* Si(100)-(2×1) slab, one OH plus one H per dimer, every OH on the same row side, etch step (*Si)2(*SiH)Si(OH) + HBr(g) → (*Si)2(*SiH)SiBr + H2O(g) (HBr replacing OH), 1.18 nm^2 surface supercell: r2SCAN+rVV10 (remark: the saddle covers only a later part of the step; the surface is metastable, as it has a lower form) ZPVE correction to the activation barrier from the adsorbed state 0.07 eV
* bare (10-10) surface of wurtzite ZnO, ligand transfer O* + PF5 → O-PF4* + F*, which hands F to a top Zn atom (originally bonded to 3 O), 1.34 nm^2 surface supercell: r2SCAN+rVV10 ZPVE correction to the activation barrier from the adsorbed state -0.03 eV, ΔZPE of the transition state relative to the separated reactants 0.00 eV, zero-point energy contribution to the adsorption energy prior to reaction 0.03 eV, zero-point vibrational energy correction to the reaction energy, separated reactants to product 0.00 eV